An O atom (of a hydroxyl; neighbours Zn at 1.93 Å (which has 5 O), In at 2.10 Å (6 O); H at 0.973 Å; 0.97 Å from the defect) at interstitial H (charge +1; as a hydroxyl; nearest metals Zn at 2.6 Å, Ga at 2.8 Å, In at 2.8 Å, In at 2.8 Å and Ga at 2.9 Å) in amorphous In-Ga-Zn oxide (In:Ga:Zn = 2:1:3) (1 eV broadening, energy scale calibrated to ZnO's measured peak) was studied in r2SCAN with a full core hole (remark: not checked against measurements; a learned potential made the glass; includes a lasting rearrangement of the glass), where its oxygen K-edge photoabsorption cross section at peak 1 of 2 equals 0.57 Mb and its oxygen K-edge photoabsorption cross section at peak 2 of 2 equals 1.34 Mb. Within r2SCAN on HSE06 geometries, an Y-for-Ge substitution (YGe) in α-quartz germanium dioxide in No. 152 (charge +1, spin 1, about C1 symmetry, nucleus: O with 2 Ge at 1.75 to 1.76 Å, 5.36 Å from the atom with the most spin) (remark: a lower, rearranged state exists; the ground state is unsure; in a test radical the isotropic part was over 25% off the all-electron value) is found to have an isotropic hyperfine interaction with the oxygen-17 nucleus of -9.28 MHz and a ¹⁷O dipolar hyperfine coupling T (A∥ = a$_{iso}$ + 2T) of -3.00 MHz.